In-Zn-O in the amorphous phase (In:Zn at. ratio 2:1), O atom (bonded to 4 In at 2.09 to 2.35 Å) (the higher in coupling of 2 such), defect-free quenched configuration #7 / r2SCAN (remark: such values missed their lab check; a learned potential made the glass) / quadrupole coupling C_Q of ¹⁷O: 2.31 MHz / field-gradient asymmetry η: 0.84
hydroxylated α-Al₂O₃(0001) surface bearing 15.3 bridging OH per nm², reaction O-H* + O-Al(NMe2)2* → (O)2Al(NMe2)* + HNMe2 (later ligand exchange; following O-H* + Al(NMe2)3 → O-Al(NMe2)2* + HNMe2; the grafted Al is bonded to one O and one OH of the surface), simulation cell of area 1.37 nm² / r2SCAN+rVV10 (remark: charges from the smooth valence density) / Bader charge of the reacting O atom at the transition state: -1.58 e / Bader charge of the reacting H atom at the transition state: 0.55 e / Bader charge of the reacting Al atom at the transition state: 2.46 e / Bader charge of the reacting N atom at the transition state: -1.41 e
solid Ga(C9H15N2)2(Me) (C9H15N2 has SMILES CC(C)(C)NCc1ccc[n-]1), hypothetical molecular crystal built by substitution into the Al analogue's structure, P21/c, 8 f.u. per primitive cell / rev-vdW-DF2 (remark: this method missed its lab check on differences between like compounds; this functional's sublimation energies depend on the pseudopotentials) / static sublimation energy (no vibrations): 135.2 kJ/mol / sublimation enthalpy at 298 K (estimated as the static energy minus 2RT): 130.2 kJ/mol / energy to separate the crystal into unrelaxed molecules: 140.6 kJ/mol / energy change of a free molecule on relaxing from its shape in the crystal: -5.4 kJ/mol
Ir_i in amorphous Nb₂O₅, in charge state +3, mean value across supercells / r2SCAN+rVV10 on r2SCAN geometries (remark: not checked against measurements; a learned potential made the glass; a lower path may be missing; a saddle is unconfirmed; the glass settles at the lowest site, which raises the barrier) / barrier to migrate 10 Å from its lowest site: 3.00 eV
protolytic elimination of HCl from SiHCl(NH₂)₂ + NH₃ to form SiH(NH₂)₃ in the gas phase / transition-state theory with Eckart tunneling on CCSD(T)//ωB97X-D3(BJ) (remark: the same calculation in ωB97M-V missed its lab check on rates) / log10 of the rate constant in cm³ molecule⁻¹ s⁻¹ (100 °C, high-pressure limit): -18.8 / log10 of the rate constant in cm³ molecule⁻¹ s⁻¹ (200 °C, high-pressure limit): -17.9 / log10 of the rate constant in cm³ molecule⁻¹ s⁻¹ (300 °C, high-pressure limit): -17.3 / log10 of the rate constant in cm³ molecule⁻¹ s⁻¹ (400 °C, high-pressure limit): -16.8
In-Ga-O in the amorphous phase (In:Ga at. ratio 1:1), O atom (bonded to 2 In and 1 Ga; 3.72 Å from the defect) at interstitial H (charge -1; as a hydroxyl; nearest metals Ga at 2.3 Å, Ga at 2.6 Å, In at 2.6 Å, In at 2.9 Å and Ga at 3.1 Å) / LAK on r2SCAN geometries (remark: such values missed their lab check; a learned potential made the glass; metals trap two of the electrons, and in HSE06 such forms are almost never as stable as charge +1; includes a lasting rearrangement of the glass) / quadrupole coupling C_Q of ¹⁷O: 4.13 MHz
α-cristobalite SiO2(101) with 4.9 single silanols per nm², band of the O-H stretch of hydrogen-bonded OH bonded to Si (the higher in wavenumber of 2 such; one mode per cell) at the reacting site after the step Hf-O-H* + AlMe3 → Hf-O-AlMe2* + CH4 (earlier: HfCl4 binds at O-H and loses Cl as HCl, then H2O replaces the grafted group's Cl with OH, releasing HCl (three times)), 1.6 nm² cell / rev-vdW-DF2 (remark: such values missed their lab check in r2SCAN+rVV10; the product may have lower forms) / harmonic wavenumber: 3399 cm-1
dissociation of adsorbed Mo(PF₃) into adsorbed Mo and adsorbed PF₃ on the Si-terminated Mo₅Si₃(110) surface / rev-vdW-DF2 (remark: this method missed its lab check; a ligand is bound by another atom than usual) / activation barrier from the adsorbed reactant: 1.21 eV
reaction Ru(hfac)(a) + O(a) → Ru(a) + CF₃C(O)₂CHC(CF₃)O(a) on Ru(0001), hfac: hexafluoroacetylacetonate / rev-vdW-DF2 (remark: this method missed its lab check; the saddle is only one stage's, and another may be higher; the barrier may be far too high, as the path may not begin at the reactant's lowest pose; DFT didn't follow the whole path) / activation barrier from the separately adsorbed reactants: 1.65 eV
m-HfO₂, Li–Ti complex (Liᵢ–Ti_Hf), charge 0, spin 1/2, about C1 symmetry, nucleus: Ti with 7 O at 2.02 to 2.41 Å and 1 Li at 2.31 Å, part of the defect and with the most spin / r2SCAN on HSE06 geometries (remark: transition-metal guests' couplings missed their lab check; the orbital term is left out, and may be large; in a test radical the isotropic part was over 25% off the all-electron value) / axial ⁴⁷Ti hyperfine coupling b (A∥ = a + 2b): -14.6 MHz
bare Ge(100), with buckled dimers (p(2×2)), C atom (in C4H10Al; bonded to 3 H and C; one of 2 alike) of reacted AlEt3 (split into C4H10Al (on Ge) and C2H5 (on Ge)), coverage 0.78 per nm² / r2SCAN ΔSCF on r2SCAN+rVV10 geometries (remark: its lab check passed, but had no case like this; other products may be lower) / core-level C 1s binding energy (from the vacuum level of the adsorbate-free surface, calibrated to one measured line): 289.34 eV
Mo(CH₂CHCH₂)₄ adsorbed on the Mo(110) surface precovered with 11.4 × 10^14 H atoms/cm², A = 1.75 nm² / rev-vdW-DF2 (remark: this method missed its lab check on clean surfaces) / adsorption energy (negative if bound): -1.55 eV / change in adsorption energy from the clean surface (positive if weaker): 0.87 eV
near-interface Si dangling bond backed by three C, SiO₂ on 4H-SiC(11-20), 0.8 Å into the 4H-SiC from interface 2, total charge -1, reaction: Si-H → H in one of that atom's back bonds / r2SCAN (remark: one path at one site in one model; the same calculation in HSE06 missed its lab check) / energy of the transition state relative to the neutral passivated site alone and an electron at the conduction edge of 4H-SiC: 3.71 eV / energy of the final state relative to the neutral passivated site alone and an electron at the conduction edge of 4H-SiC: 3.54 eV
Ti₂N [P4₂/mnm], anti-rutile-type structure, in tension along [100], other stresses relaxed / r2SCAN / distance between the Ti-N neighbours that the load stretches most (at 12.5% tensile strain): 2.236 Å / distance between the Ti-N neighbours that the load stretches most (at 15% tensile strain): 2.284 Å / distance between the Ti-N neighbours that the load stretches most (at 17.5% tensile strain): 2.336 Å / distance between the Ti-N neighbours that the load stretches most (at 20% tensile strain): 2.395 Å / distance between the Ti-N neighbours that the load stretches most (at 22.5% tensile strain): 2.455 Å / distance between the Ti-N neighbours that the load stretches most (at 25% tensile strain): 2.512 Å
Pd₂Si [P-62m], vacancy-assisted Pt migration, on the Pd sublattice, in a pair with one Pd vacancy / PBEsol on r2SCAN geometries (remark: not checked against measurements) / solute-vacancy binding energy (positive if they attract): 0.11 eV
single Os adatom on the Cu(111) surface / transition-state theory on RPBE with r2SCAN+rVV10's prefactor (remark: the same calculation in r2SCAN+rVV10 missed its lab check on barriers; only a scale, as the barrier is under 3 kT) / rate per path of hopping in the easiest direction (25 °C): 3.4e+11 s⁻¹ / rate per path of hopping in the easiest direction (100 °C): 4.5e+11 s⁻¹ / rate per path of hopping in the easiest direction (250 °C): 6.3e+11 s⁻¹ / rate per path of hopping in the easiest direction (400 °C): 7.6e+11 s⁻¹
the reaction Ta(NH)Cl4* → TaCl4* + NH* on N-terminated ε-TaN(10-11) / harmonic transition-state theory on rev-vdW-DF2 (remark: this method missed its lab check on barriers; a bond is so stretched that an adsorbate may be little more than its pieces; the saddle has no imaginary mode on a rigid slab; the barrier may be too low, as DFT didn't follow the whole path) / log10 of the forward rate constant in s⁻¹ (200 °C): 3.4 / log10 of the forward rate constant in s⁻¹ (300 °C): 4.9 / log10 of the forward rate constant in s⁻¹ (400 °C): 6.0
Ru(0001)/w-Al₀.₆₇Sc₀.₃₃N(0001)/Ru(0001) junction in short circuit, 8 cation planes thick, ordered alloy with zigzag chains of the rarer cation, hcp Ru strained to fit the film, abrupt single-domain model, with 2/3 N added for each outermost cation at its top interface, polarized toward the top interface / HSE06 band edges on the r2SCAN+rVV10 line-up (remark: this method missed its lab check) / electron barrier (interface that the polarization points away from): 1.77 eV / electron barrier (interface that the polarization points toward): 2.44 eV / hole barrier (interface that the polarization points away from): 2.47 eV / hole barrier (interface that the polarization points toward): 1.80 eV
reconstructed amorphous InGaZnO₄ with OH, plus 6.9 HCl per nm², recoil ejection of ZnCl2 from the surface, T = 0 K, supercell area 1.16 nm², one trajectory following a 2.843 eV outward normal recoil of the whole ZnCl₂ species, with its Zn atom 2.13 Å deeper than the topmost atom and 2 Zn–Cl bonds to the surface / r2SCAN molecular dynamics (remark: may be off, as the trajectory didn't conserve energy well; a learned potential made the glass) / force pulling the ZnCl2 back (at 343.3 fs): 0.00 eV/Å
bare GaN(10-10) surface, Ru atom (in O4Ru; bonded to 4 O, and to N of the surface) of reacted RuO4 (split into O3Ru (on Ga and N) and O (on Ga)), 1.01 nm⁻² coverage / r2SCAN ΔSCF on r2SCAN+rVV10 geometries (remark: not checked against measurements; other products may be lower; less sure for a transition metal in a compound) / initial-state part of the Ru 3d5/2 shift (relative to Ru bonded to 4 O in gaseous RuO4): -3.12 eV
c-Si, O–Te complex (Oᵢ–Te_Si), charge +1, spin 1/2, about Cs symmetry, nucleus: Si with 4 Si at 2.35 to 2.36 Å, 5.78 Å from the atom with the most spin, mean of 2 alike / HSE06 (remark: probably depends on the cell's size) / net spin on the atom (in its Voronoi cell): 0.006 electrons / net s spin on the atom (in its PAW sphere): 0.002 electrons / net p spin on the atom (in its PAW sphere): 0.001 electrons
wurtzite AlN [P6₃mc], vacancy–Hf complex (V_N–Hf_Al), charge +1, spin 1/2, about Cs symmetry, nucleus: Al with 3 N at 1.88 to 1.91 Å, 3.01 Å from the atom with the most spin, mean of 2 alike / HSE06 (remark: the isotropic part lacks core polarization) / principal ²⁷Al hyperfine value (smallest in size): 129 MHz / principal ²⁷Al hyperfine value (middle in size): 130 MHz / principal ²⁷Al hyperfine value (largest in size): 170 MHz
an antiparallel bilayer of WSi2N4 sliding from AbBcBbA BaAcAaB to AbBcBbA CbBaBbC stacking, sites lettered from the bottom, anions in capitals / rev-vdW-DF2 (remark: not checked against measurements; this method probably binds layers somewhat too strongly) / interlayer binding energy (in AbBcBbA BaAcAaB stacking): 25.94 meV/Å² / sliding barrier (out of AbBcBbA BaAcAaB stacking): 39.68 meV per unit cell / sliding barrier per area (out of AbBcBbA BaAcAaB stacking): 5.415 meV/Å² / sliding barrier (out of AbBcBbA CbBaBbC stacking): 0.54 meV per unit cell
amorphous In-Ga-Zn-O (In:Ga:Zn = 2:1:1), Zn atom (bonded to 4 O; 3.47 Å from the defect) at interstitial H (charge -1; as H on metal; nearest metals In at 1.8 Å, In at 1.9 Å, Zn at 2.7 Å, Zn at 3.0 Å and In at 3.2 Å) / r2SCAN (remark: such values missed their lab check; a learned potential made the glass; usually not the lowest form at this charge) / quadrupole coupling C_Q of ⁶⁷Zn: 29.6 MHz / field-gradient asymmetry η: 0.42